| Formula | Case | Method | Remark | Enthalpy at 298 K with respect to the infinitely separated reactants [kJ/mol] |
|---|---|---|---|---|
| gas-phase Ti(CH<sub>3</sub>)Cl<sub>3</sub>···AlH<sub>3</sub> adduct formed prior to ligand exchange to TiHCl<sub>3</sub> and AlH<sub>2</sub>(CH<sub>3</sub>) | singlet | PW6B95-D3(BJ)//ωB97X-D3(BJ) | not checked against measurements | -86.7 |